AgCuIn2Se4 in I-4, (001) surface, ending in half a plane of Se over CuIn, from the bulk band edges by HSE06 hybrid DFT => electron affinity 4.3 eV
Pb2SO4F2(31-1) in C2/c, O (out of PbOF) termination above PbF (out of PbOF) and S, from the bulk band edges by HSE06 hybrid DFT => electron affinity 1.8 eV